Calculated properties

Compound  Symmetry  System  measured  Functional  Remark  Result
Ba3Sr2Pt  -  slab model of the (100) surface, about 9 Å thick (on the ordered crystal's own axes)  -  TM  -  computed band gap 0.00 eV
tetragonal Nb5Mo4Cu  #123  (110) surface, 9.1 Å film  -  PBEsol  -  surface energy 2.69 J/m2
hexagonal YbHg2  #191  (11-20) surface, 9.7 Å film  -  GAM  doubtful  density of states within about 0.2 eV of the Fermi level 0.656 states/eV per atom
orthorhombic NbRhPt3  #63  (001) surface, 7.7 Å film  -  r2SCAN-L  doubtful: it includes the strain energy of another functional's geometry  surface energy 2.21 J/m2
MgTe  R-3m  sheet, 1 layer  bulk MgTe (zincblende, F-43m): band gap = 3.4 eV (direct, low temperature)  HSE06+D3  -  computed smallest direct gap 3.857 eV
orthorhombic Ta5Pd  #65  (010) surface, 6.7 Å film  -  PET-MAD-S 1.6 (machine-learned potential)  -  surface energy 2.98 J/m2
orthorhombic In5P3S3  #25  -  -  HSE06  -  onset of strong absorption (10 per μm) 3.197 eV; reflectance at 589 nm 23.20 %; refractive index at 589 nm 2.856; extinction coefficient at 589 nm 0.078; refractive index at 193 nm 1.952; extinction coefficient at 193 nm 2.048
orthorhombic Ru3CuAl8  #71  (010) surface, 12.5 Å film  -  BEEF-vdW  -  density of states within about 0.2 eV of the Fermi level 0.224 states/eV per atom